Y-substituted polar orthorhombic HfO2 with Y on 6.25% of cation sites and 1.56% of the O sites vacant to compensate it, ε = 0% (biaxial), (001) film, Hf30Y2O63 SQS supercell, uniform P reversal, oxygen moving across the cation planes via a Pbcm structure
functional: LDA
remark: the same calculation in r2SCAN+rVV10 missed its lab check; real films switch at far lower fields
intrinsic coercive field from the path's steepest slope (forward): 19.4 MV/cm
intrinsic coercive field from the path's steepest slope (backward): 19.1 MV/cm

gas-phase proton-transfer reaction RuCl3F + HF → RuCl2F2 + HCl
functional: ωB97M-V//ωB97X-D3(BJ)
remark: this method missed its lab check on activation energies; a ground state's spin is unsure; spin-contaminated
activation enthalpy at 298 K (from separated reactants, singlet path): 52.5 kJ/mol

perovskite BaZrO3 with 1 La for Ba and 1 Li for Ba in 8 formula units, lowest arrangement found, stress-free, space group Pm, pseudocubic axes a ≤ b ≤ c, single domain at 0 K and fixed strain
functional: PBEsol
remark: not checked against measurements; seems to include a switch that may be irreversible; the cell is polar, so this may be a frozen ferroelectric's response
permittivity between fields of ±1 MV/cm (along c): 108
polarization induced by 1 MV/cm (along c, in the stiffer sense): 7.98 μC/cm²
energy density stored at 1 MV/cm (along c, in the stiffer sense): 4.07 J/cm³
polarization induced by 1 MV/cm (along c, in the softer sense): 11.05 μC/cm²
energy density stored at 1 MV/cm (along c, in the softer sense): 4.81 J/cm³

the gas-phase silylation IrCl3 + SiHCl3 → Ir(SiCl3)Cl2 + HCl
functional: transition-state theory with Eckart tunneling on ωB97M-V//ωB97X-D3(BJ)
remark: not checked against measurements; overstated, as the saddle lies below the reactants; strong spin-orbit coupling is left out
log10 of the rate constant in cm³ molecule⁻¹ s⁻¹ (100 °C, high-pressure limit): -9.9
log10 of the rate constant in cm³ molecule⁻¹ s⁻¹ (200 °C, high-pressure limit): -10.8
log10 of the rate constant in cm³ molecule⁻¹ s⁻¹ (300 °C, high-pressure limit): -11.4
log10 of the rate constant in cm³ molecule⁻¹ s⁻¹ (400 °C, high-pressure limit): -11.9

short-circuited CoSi2/o-Hf0.5Zr0.5O2/CoSi2 heterostructure (polar Pca2_1 phase, Si-terminated electrodes, all layers (001)-oriented), abrupt-interface monodomain model, ordered alloy, film thickness of 12 cation sheets, CoSi2 in the fluorite structure epitaxially strained to the film, P vs. cubic fluorite
functional: LDA on r2SCAN+rVV10 geometries
remark: not checked against measurements; the electrode is strained by up to 5.1%
out-of-plane electric field in the film (negative if it opposes the polarization): 0.1 MV/cm

β-Si3N4(0001) with 6.0 NH2 and 6.0 NH per nm², N atom (in Cl5H5HfN3Si2; bonded to 2 H and Hf; accepting an H bond from N) of the adsorbed product of the step Hf-N-H* + Si2Cl6 → Hf-N-Si(SiCl3)Cl2* + HCl (earlier: HfCl4 binds at N-H and loses Cl as HCl, then NH3 replaces the grafted group's Cl with NH2, releasing HCl (three times); SiCl3 = trichlorosilyl), coverage 0.67 per nm²
functional: HSE06 ΔSCF on r2SCAN+rVV10 geometries
remark: its lab check passed, but had no case like this; the product may have lower forms
core-level N 1s binding energy (from the vacuum level of the adsorbate-free surface, calibrated to one measured line): 401.25 eV
core-level N 1s binding-energy shift (relative to the substrate's own line): 0.81 eV

a-In-Ga-O (cation ratio In:Ga = 1:5), O atom (bonded to 1 In and 2 Ga at 1.81 to 2.22 Å), melt-quench model no. 3, without defects
functional: r2SCAN with semicore states
remark: such values missed their lab check; a learned potential made the glass
quadrupole coupling C_Q of ¹⁷O: -1.61 MHz

aqueous conversion of [Zn(CH2N5)(OH)(H2O)3] (distorted trigonal bipyramidal, singlet, ligand bound by 1 ring N) to [Zn(CH3N5)(OH)2(H2O)] (tetrahedral, singlet, ligand bound by 1 ring N, protonated at ring N), balanced by liquid water; ligand, in any protonation state: 5-aminotetrazolate
functional: ωB97M-V/SMD//B3LYP-D4 with no outer waters
remark: not checked against measurements
standard Gibbs energy change at 25 °C: 11.9 kJ/mol